compound	space group	case	theory	remark	electron effective mass [m0]
RbLaHf2O6	Amm2	-	GGA-PBEsol	-	0.65
Ga6P5As	Cm	-	GGA-PBEsol	doubtful	0.32
orthorhombic SiS2	Ibam	-	r²SCAN+rVV10	-	0.86
CuAu-ordered GaP0.5As0.5	P-4m2	-	PBE+D3	-	0.08
K2TeCl6	Fm-3m	-	PW91	-	0.45
Al2AsPS4Se4	P-4	2 + 2 superlattice	PBE+rVV10L	-	1.03
ordered GeSe0.5S0.5	Pmc2_1	-	r²SCAN	-	0.25
As2SSeI2	Pmn2_1	-	DFT-LDA	-	0.22